DFT results

MACE-MPA-0 (machine-learned potential) gives Sr3Al3Ge2NbO14 [P321] a polycrystalline shear modulus in the Voigt-Reuss-Hill approximation of 44.96 GPa, a Young's modulus (Voigt–Reuss–Hill average) of 115.9 GPa, a C11 of 135.0 GPa, a C12 of 58.89 GPa, a C13 of 65.50 GPa and a C33 of 185.8 GPa.

rVV10 predicts that C9H8BrNS [P-1] has a polycrystalline shear modulus in the Voigt-Reuss-Hill approximation of 2.81 GPa, a Young's modulus (Voigt–Reuss–Hill average) of 7.58 GPa and a ν (Hill average) of 0.348.

PET-MAD-S 1.6+D3(BJ) (machine-learned potential) predicts that Te2BiAsCl2 [Cm] has a polycrystalline shear modulus in the Voigt-Reuss-Hill approximation of 12.42 GPa, a Young's modulus (Voigt–Reuss–Hill average) of 31.11 GPa and a ν (Hill average) of 0.252.

PBEsol predicts that Al6P3AsSb2 [P3m1] has a polycrystalline shear modulus in the Voigt-Reuss-Hill approximation of 37.25 GPa, a Young's modulus (Voigt–Reuss–Hill average) of 94.88 GPa, a C11 of 125.7 GPa, a C12 of 43.82 GPa and a C13 of 37.53 GPa.

PET-OMAD-S (machine-learned potential) gives BeSnPSb [Cc] a polycrystalline shear modulus in the Voigt-Reuss-Hill approximation of 32.75 GPa, a Young's modulus (Voigt–Reuss–Hill average) of 83.06 GPa, a ν (Hill average) of 0.268, a longitudinal sound velocity vl (polycrystalline) of 4.523 km/s, an isotropic aggregate VS of 2.546 km/s and a Debye temperature from elastic constants of 296.4 K.

MACE-MPA-0 (machine-learned potential) predicts that Ba3Al2O6 [I4/mmm] has a polycrystalline shear modulus in the Voigt-Reuss-Hill approximation of 49.41 GPa, a Young's modulus (Voigt–Reuss–Hill average) of 127.0 GPa, a C11 of 143.7 GPa, a C12 of 107.1 GPa, a C13 of 54.78 GPa and a C33 of 170.1 GPa.

SevenNet-l3i5+D3(BJ) (machine-learned potential) gives BaSrY2O5 [P-1] (P-1 order with 100% unlike pairs) a polycrystalline shear modulus in the Voigt-Reuss-Hill approximation of 44.55 GPa, a Young's modulus (Voigt–Reuss–Hill average) of 116.8 GPa, a largest normal-mode wavenumber at the simulation cell's Brillouin-zone center of 591.9 cm^-1, a total energy with respect to the Cm-ordered phase of -4.248 meV per atom, a ν (Hill average) of 0.311 and a longitudinal sound velocity vl (polycrystalline) of 5.541 km/s.

PET-OMat-S (machine-learned potential) predicts that EuPtAs2 [Cmcm] has a polycrystalline shear modulus in the Voigt-Reuss-Hill approximation of 26.78 GPa, a Young's modulus (Voigt–Reuss–Hill average) of 72.43 GPa, a ν (Hill average) of 0.352, a longitudinal sound velocity vl (polycrystalline) of 3.521 km/s, an isotropic aggregate VS of 1.681 km/s and a Debye temperature from elastic constants of 201.6 K.

SevenNet-0 (machine-learned potential) gives Cu2Al9 [P21/c] a polycrystalline shear modulus in the Voigt-Reuss-Hill approximation of 16.63 GPa, a Young's modulus (Voigt–Reuss–Hill average) of 46.65 GPa, a ν (Hill average) of 0.403, a longitudinal sound velocity vl (polycrystalline) of 5.399 km/s, an isotropic aggregate VS of 2.180 km/s and a Debye temperature from elastic constants of 292.0 K.

MACE-MPA-0 (machine-learned potential) predicts that ZnScAlSeTe3 [P1] has a polycrystalline shear modulus in the Voigt-Reuss-Hill approximation of 12.45 GPa, a Young's modulus (Voigt–Reuss–Hill average) of 32.32 GPa, a ν (Hill average) of 0.298, a longitudinal sound velocity vl (polycrystalline) of 3.118 km/s, an isotropic aggregate VS of 1.672 km/s and a Debye temperature from elastic constants of 175.2 K.

r2SCAN gives Ba4SbAsBr2 [I-4m2] (on the lattice of Sr4SbAsBr2) a polycrystalline shear modulus in the Voigt-Reuss-Hill approximation of 18.92 GPa, a Young's modulus (Voigt–Reuss–Hill average) of 50.33 GPa, a C11 of 144.1 GPa, a C12 of 17.35 GPa and a C13 of 15.90 GPa.

MACE-MPA-0 (machine-learned potential) gives ordered Tl2Se0.5S0.5 [R-3m] a polycrystalline shear modulus in the Voigt-Reuss-Hill approximation of 6.22 GPa, a Young's modulus (Voigt–Reuss–Hill average) of 16.20 GPa, a C11 of 26.53 GPa, a C12 of 10.63 GPa, a C13 of 9.28 GPa and a C33 of 15.83 GPa.